Cr3C2 (Cmcm), Sb substituting for Cr (site 1 of 2), 1 in 18
functional: DFT (r2SCAN)
remark: doubtful
ΔE_sub: 6.26 eV

Ti3InS6 (R-3), Ni substituting for In, 1 in 4
functional: BEEF-vdW
remark: doubtful: it includes the strain energy of another functional's geometry
ΔE_sub: 1.95 eV

monoclinic MnPd4Pt (C2/m, no. 12)
functional: DFT-PBEsol
remark: not the ground state
near-Fermi-level density of states (DOS, window half-width ≈ 0.4 eV): 1.117 states/eV per atom
spin polarization near E_F: 22.01 %
Voigt–Reuss–Hill shear modulus: 65.33 GPa
VRH Young's modulus: 176.7 GPa
Γ-point frequency of the computational cell's topmost phonon branch: 230.7 cm⁻¹
maximum local spin moment: 3.939 μ_B

triclinic Pt2Au2Cu3 (P-1, no. 2), neutral Pt on the Au site, 28-atom cell
functional: SOGGA
near-Fermi-level density of states (DOS, window half-width ≈ 0.4 eV): 0.510 states/eV per atom

Sc4PtAu3 (Pmmm), neutral Pt vacancy, 32-atom cell, from the pure elements
functional: r2SCAN+D3(BJ)
formation enthalpy: 2.77 eV

CaNb3O8 (Cm)
functional: hybrid DFT (HSE06)
near-Fermi-level density of states (DOS, window half-width ≈ 0.4 eV): 0.206 states/eV per atom

orthorhombic ZnP2 (Pna2_1, no. 33), (100) surface plane, 13.8 Å film
functional: hybrid DFT (HSE06)
E_vac − E_VBM: 5.37 eV

rhombohedral V2WMo2 (R-3m, no. 166)
functional: DFT-PBEsol
bulk modulus B: 256 GPa